the V3Ru (0 0 1) surface (Cmcm, no. 63) (6.3 Å thick film) was studied in vdW-DF3-opt1, where its mean density of states in a window of roughly ±0.2 eV centred on E_F equals 1.321 states/eV per atom.
Va_O^{0} (site 1 of 2) in ordered Cs0.5Rb0.5LaO2 (P-6m2, no. 187) (periodic cell with 32 atoms) was studied in DFT-LDA, where its net spin magnetic moment per cell equals 0.000 Bohr magnetons and its highest spin moment of any atom equals 0.000 Bohr magnetons.
Within DFT (PBEsol), the neodymium oxide bromide (1 0 0) surface (P4/nmm, no. 129) (4.0 Å thick film) is found to have an E_vac − E_VBM of 4.9 eV.
Ge_Te^{0} (next to 3 Sb) in a sheet of GST-124 (periodic cell with 28 atoms) was studied in r2SCAN meta-GGA (remark: doubtful), where its vacuum work function equals 5.2 eV.
Within r²SCAN+rVV10+SOC, Ca_Mg in Mg2ScPd (Cmcm, no. 63) (1 out of 12) is found to have a mean density of states in a window of roughly ±0.4 eV centred on E_F of 0.627 states/eV per atom.
the HfZr3Nb (0 1 0) surface (P-1, no. 2) (21.0 Å thick film) was studied in optB88-vdW (remark: doubtful: it includes the strain energy of another functional's geometry), where its surface formation energy equals 1.7 J/m².
Within r²SCAN+rVV10, Bi_Ca in calcium difluoride (Fm-3m, no. 225) (1 out of 8) is found to have an energy of substitution of 8.7 eV.
Within DFT (PBEsol), ordered ZrTe1.5Se0.5 (Cm, no. 8) is found to have a theoretical density of 7.305 g/cm^3, a ⟨d_NN⟩ of 2.841 angstrom, an a of 10.92 angstrom, a lattice parameter b of 3.814 angstrom, a lattice parameter c of 8.204 angstrom and a lattice angle β of the conventional cell of 121.0 °.
the Sc2BiO (1 0 0) surface (P4/nmm, no. 129) (10.5 Å thick film) was studied in DFT-LDA, where its mean density of states in a window of roughly ±0.2 eV centred on E_F equals 0.652 states/eV per atom.
Sr substituting for La in La2Pt3GaSi4 (C222) (1 in 6) was studied in r2SCAN meta-GGA, where its a equals 6.057 angstrom, its lattice parameter b equals 6.068 angstrom, its lattice parameter c equals 10.02 angstrom, its average nearest-neighbor distance at the 16-coordinate dopant site equals 3.288 angstrom and its per-atom volume change ΔV/V_0 equals 0.118 %.
Within SG4, MgSn2 (P-62m) is found to have a mean density of states in a window of roughly ±0.4 eV centred on E_F of 0.526 states/eV per atom.
Within HSE06 hybrid DFT, TiNb7 (I4/mmm) (remark: doubtful: it includes the strain energy of another functional's geometry) is found to have a formation enthalpy of 0.0 eV atom⁻¹.